Formula	Space group	Case	Functional	Remark	Result
gas-phase reaction AlH3(C2H4) → AlH3 + C2H4	-	-	PBE0-D3(BJ)	this method missed its lab check	bond dissociation enthalpy at 298 K 52.1 kJ/mol; reaction entropy at 298 K and 1 bar 120 J/(mol K)
trivalent carbon defect bonded to three silicon atoms near the interface of SiO2 on the polar faces of 4H-SiC	-	0.8 Å into the 4H-SiC from interface 2, the C face, (000-1), of 4H-SiC against SiO2, total charge 0, reaction: C• + HF → C-F + H	RPBE + transition-state theory with a kT/h prefactor	one path at one site in one model; not checked against measurements	log10 of the zero-point-corrected forward rate per second (at 125 °C) -26.4; log10 of the zero-point-corrected forward rate per second (at 400 °C) -10.1; log10 of the zero-point-corrected reverse rate per second (at 125 °C) 4.7; log10 of the zero-point-corrected reverse rate per second (at 400 °C) 8.3
alpha-Al2O3	R-3c	vacancy of Al next to interstitial H, in its lowest form at each charge	HSEsol	not checked against measurements	transition level above valence band (-1/-2) 1.72 eV; pressure coefficient of the transition level's height above the valence band (-1/-2) 4 meV/GPa; pressure coefficient of the transition level's depth below the conduction band (-1/-2) 46 meV/GPa
4H-SiC	P63mc	gold-on-silicon substitution, at the h site of Si, total magnetic moment 3 μ_B for q = 0 and 2 μ_B for q = -1	HSE06 + one-dimensional multiphonon theory	other routes probably dominate; such values missed their lab check badly, and real capture can be far faster	direct multiphonon capture cross-section at 300 K (hole capture at charge -1) 1.4e-24 cm²; direct multiphonon capture cross-section at 150 K (hole capture at charge -1) 1e-24 cm²; direct multiphonon capture cross-section at 450 K (hole capture at charge -1) 3.3e-24 cm²; direct multiphonon capture coefficient at 300 K (hole capture at charge -1) 1.3e-17 cm³/s; activation energy of the capture cross-section near 300 K (hole capture at charge -1) 0.04 eV
SiH4 adsorbed on α-cristobalite SiO2(101) with 4.9 NH2 per nm²	-	adsorbed as the whole molecule, 0.61 per square nanometre	RPA+rSE@PBEsol//r2SCAN+rVV10	not checked against measurements; the surface is metastable, as it has a lower form	adsorption energy (negative if bound) -0.21 eV
hydroxylated wurtzite ZnO(0001) with 5.6 bridging OH per nm², after replacing 3.7 OH per nm² by F	-	removal of one surface atom as ZnF2(g), surface unit cell of 1.08 nm²	r2SCAN+rVV10	not checked against measurements; an upper bound; the polar slab has an unscreened field	removal energy (at the easiest site found, with any ligands taken from the surface) 4.32 eV
the reaction Rh(acac)(cod)* → Rh(cod)* + acac* on Rh(111) precovered with 5.7 NH per nm²	-	1.57 nm² cell, acac: acetylacetonate, cod: 1,5-cyclooctadiene	r2SCAN+rVV10//rev-vdW-DF2	the same calculation in rev-vdW-DF2 missed its lab check on clean surfaces' barriers; the slab's lower magnetic state isn't used; it binds differently on the clean surface; the clean surface's value is doubtful	energy of the transition state less that on the clean surface, both relative to the gas 2.02 eV
free-standing cubic (P-43m) HfO2(111) slab with 5 cation layers	-	at +3% biaxial strain, bare, held to its symmetry	r2SCAN+rVV10	not checked against measurements; keeps its phase only while its symmetry is held	surface energy (mean of both faces, relative to the equally strained crystal) 1.7 J/m²; energy relative to the bulk monoclinic (P21/c) phase without strain 710.1 meV per cation; energy above the lowest structure found for this film 82 meV per cation; vacuum level at the polarization's positive face minus that at its negative face 0.04 eV
beta-Si3N4	-	tantalum-on-silicon substitution, charge 0, spin 1/2, about Cs symmetry, nucleus: N with 2 Si at 1.69 to 1.71 Å and 1 Ta at 1.94 Å, 1.94 Å from the atom with the most spin, mean of 2 alike	r2SCAN on HSE06 geometries	-	quadrupole coupling eQVzz/h of ¹⁴N 1.06 MHz; net spin on the atom (in its Voronoi cell) 0.040 electrons
aqueous-phase transformation of octahedral [Hf(OH)5(H2O)]⁻ (S = 0) into trigonal bipyramidal [Hf(OH)5]⁻ (S = 0)	-	stoichiometry completed with H₂O(l)	PBE0-D3(BJ)/SMD//B3LYP-D4 with no outer waters	not checked against measurements	standard Gibbs energy change at 25 °C -1.5 kJ/mol
fluorinated anatase TiO2(101) with an F coverage of 10.3 nm⁻²	-	reaction TiCl2* + 2 F* → Ti vacancy + TiF2Cl2(g) at a top Ti atom (originally bonded to 4 O and 2 F), surface unit cell of 1.16 nm²	r2SCAN+rVV10	not checked against measurements; a state may be metastable	desorption energy of the etch product 3.46 eV
NbAs	I41md	freestanding 1.18-nm-thick (001)-oriented thin film, 8 atomic layers thick, inequivalent surfaces, Nb-terminated top covered by an ordered fluorine overlayer at 8.3 atoms nm⁻², T = 300 K, current ∥ the more conductive in-plane ⟨100⟩ axis	PBEsol on rescaled r2SCAN geometries	not checked against measurements	ballistic conductance per width 8.17 G₀/nm; ballistic conductance per cross-sectional area 0.542 ×10¹⁵ S/m²; ratio to the bulk's ballistic conductance per area 9.97; ratio to the bulk's conductivity (at the same constant relaxation time) 7.96; ratio to the clean film's ballistic conductance (along the same crystal direction) 1.32
gas-phase ion-pair formation e⁻ + GaMe3(PMe3) → GaMe3⁻ + PMe3⁺ + e⁻	-	-	ωB97M-V//ωB97X-D3(BJ)	not checked against measurements	thermochemical threshold energy at 0 K 8.70 eV
a shorted capacitor of wurtzite ZnO (0001) between Ta-ended TaN(111) electrodes	-	8 cation planes thick, rock-salt TaN strained to fit the film, single domain	PBEsol with a finer k-mesh on r2SCAN+rVV10 geometries	the same calculation in r2SCAN+rVV10 missed its lab check; an interface reacted; sensitive to the k-mesh; carriers spilled into the film in r2SCAN+rVV10, so barriers and fields reflect a pinned band edge, not the interface; includes any change in the interface's bonding	change in the electron barrier on polarization switching (pointing away from the electrode minus toward it) -0.05 eV
transition state of the gas-phase reaction CH3C(O)OH + SiCl(OSiH3)3 → HCl + Si(OSiH3)3(OC(O)(CH3))	-	singlet path; second reactant: a molecular model of a chloride; surface modeled: silica	ωB97X-D3(BJ)	-	Si-O distance (forming bond) 1.87 Å; Si-O Mayer bond order (forming bond) 0.65
BAs	F-43m	60° perfect dislocation, Burgers vector 1/2⟨110⟩, line along ⟨110⟩, glide plane (111), core structure: glide set, with a 5/7 ring and a single period, dipole array with cores 17 Å apart	r²SCAN	not checked against measurements; the cell has little or no gap, so it may not be converged	shortest B-As bond (at the B core) 1.98 Å; longest B-As bond (at the B core) 2.27 Å; B-B bond length (at the B core) 1.67 Å
P-doped silica glass (PSG, atomic P/Si = 1/8, Si32P4O74 supercell)	-	reaction P=O + H2O → P(OH)-OH of one molecule with one P=O bond, at one representative 1.45 Å bond, attacked P with P–O bond lengths of 1.45, 1.55, 1.55 and 1.59 Å, double-bonded O bound to 1 P	rev-vdW-DF2 on r2SCAN+rVV10 geometries	barely checked against measurements; the glass is a bond-switching model; probably about 0.2 eV too low, to judge by coupled cluster on molecules	transition-state energy (relative to the free gas and the empty glass) 1.00 eV; activation barrier (from the molecule's lowest state beside the bond) 1.47 eV
Pca2₁ ZrO2 with 6.25% In on cation sites, compensated by vacancies on 1.56% of O sites	-	(111) growth plane, +2% biaxial strain, disorder represented by a single quasi-random Zr30In2O63 supercell	r²SCAN	not checked against measurements	calculated band gap (counting any defect levels) 4.0 eV
a-In-Zn-O (cation ratio In:Zn = 2:1)	-	H atom (of a hydroxyl; nearest O at 0.968 and 2.18 Å; its O has Zn at 1.98 Å (which has 4 O), Zn at 2.15 Å (5 O), In at 2.30 Å (5 O)) at interstitial H (charge -1; as a hydroxyl; nearest metals Zn at 2.3 Å, Zn at 2.5 Å, In at 2.7 Å, In at 2.9 Å and In at 2.9 Å)	HSE06 on r2SCAN geometries	such values missed their lab check, which had only other elements; a learned potential made the glass; it may ionize in a larger cell; metals trap two of the electrons, and in HSE06 such forms are almost never as stable as charge +1; includes a lasting rearrangement of the glass	quadrupole coupling C_Q of ²H 0.294 MHz; field-gradient asymmetry η 0.01
gaseous CF3COOH	-	name: trifluoroacetic acid	ωB97X-D3(BJ)	-	shortest C-F bond length 1.327 Å; longest C-F bond length 1.339 Å; C-C distance 1.550 Å; shortest C-O bond length 1.193 Å; longest C-O bond length 1.334 Å; O-H bond length 0.969 Å
HfZrO4	P-1	interstitial Li, an ordered alloy, with the pure elements as reservoirs	HSE06	a lower state may be missing; not checked against measurements	formation energy with Fermi level in mid gap -1.13 eV; most stable charge with Fermi level in mid gap 1 e; formation energy with Fermi level at valence band top (charge +1) -3.85 eV; formation energy with Fermi level at valence band top (charge 0) 1.32 eV
wurtzite AlN with Mg on 25% of the cation sites and Ge on 25% of the cation sites	-	stress-free, one quasi-random Al24Mg12Ge12N48 cell, single domain	r2SCAN+rVV10	this method missed its lab check	piezoelectric constant d33 5.3 pm/V; piezoelectric constant d31 -2.3 pm/V; piezoelectric constant d15 -3.2 pm/V; piezoelectric constant d33,f of a clamped film (along c) 3.90 pm/V
[Ge(C2H3O2)(OH)5]²⁻ in aqueous solution	-	octahedral, singlet, ligand bound by 1 carboxyl O; ligand, in any protonation state: acetate	B3LYP-D4/C-PCM with no outer waters	-	highest harmonic wavenumber 3818 cm-1
alpha-Ga2O3	-	nitrogen-on-oxygen substitution, BTE-RTA, T = 300 K, q = -1, n_def = 1e20 cm⁻³, carrier-phonon scattering not included	r2SCAN + T-matrix and Boltzmann transport	this method missed its lab check on dopants that give free carriers; the defect's scattering is probably a little low	phonon frequency (below which 50% of the heat is carried) 2.6 THz; phonon mean free path (below which 50% of the heat is carried) 68 nm